First-principles data

At the SOGGA11 level, InNbMg2 in P4/mmm shows a formation energy of 0.03 eV per atom.

At the BEEF-vdW level, ZnHgCd2Se3S in Pmm2 shows a formation energy of -0.51 eV per atom.

At the GGA-PBEsol level, Cu2Li2SeTe in P-6m2 shows a formation energy of -0.51 eV per atom.

At the optB88-vdW level, Ba2BiSb2 in Immm shows a formation energy of -0.90 eV per atom.

According to HSE, TaTiAl in P4/nmm (remark: doubtful: it includes the strain energy of another functional's geometry) has a formation energy of -0.13 eV per atom.

According to GGA-PBEsol, Ru2HfSi2 in I4/mmm has a formation energy of -0.76 eV per atom.

At the r²SCAN level, NaSnH in P21/m shows a formation energy of -0.17 eV per atom.

At the HSE level, AlCuNiHf in F-43m shows a formation energy of -0.51 eV per atom.

At the GGA-PBEsol level, Hg3PbSe2Te2 in Cm shows a formation energy of -0.18 eV per atom.

In experiments on In2Au (Fm-3m), the formation enthalpy is -18 kcal/mol (298.15 K). According to WC, In2Au in I4/mcm has a formation energy of -0.17 eV per atom.

At the PET-OMat-S (machine-learned potential) level, Sr2AsCl in R-3m shows a formation energy of -1.75 eV per atom.

According to OFR2, SnTiTe in P4/nmm has a formation energy of -0.46 eV per atom.

According to GGA-PBEsol, B4P2NSb in P-4m2 has a formation energy of 0.06 eV per atom.

At the DFT-LDA level, LaCaAsTe in R3m shows a formation energy of -1.57 eV per atom.

At the HSE level, Mg2Pd2Sc in P-3m1 shows a formation energy of -0.73 eV per atom.

At the MS2 level, Mg2In2IBr3Cl2 in Fmmm (remark: doubtful: it includes the strain energy of another functional's geometry) shows a formation energy of -1.21 eV per atom.

According to optB86b-vdW, W2Pd2TiHf in Imm2 (remark: doubtful: it includes the strain energy of another functional's geometry) has a formation energy of -0.07 eV per atom.

At the r2SCAN+SOC level, Sn2PdTi6 in P-62m shows a formation energy of -0.35 eV per atom.

According to GGA-PBEsol, Mo3HfC2N2 in P3m1 has a formation energy of -0.45 eV per atom.

At the HSE level, Zn3Zr in P63/mmc (remark: doubtful: it includes the strain energy of another functional's geometry) shows a formation energy of -0.29 eV per atom.

At the GGA-PBEsol level, Zn2SnMgTe4 in C2/m shows a formation energy of -0.35 eV per atom.

According to MACE-MPA-0 (machine-learned potential), Mo3TiC4 in Cmmm has a formation energy of -0.17 eV per atom.

According to RPA@r2SCAN, ZnNbF6 in P312 (remark: doubtful: a missing or small moment may come from starting with too little spin, or none) has a formation energy of -2.84 eV per atom.

According to r²SCAN, Sn5Si7 in Cm has a formation energy of 0.25 eV per atom.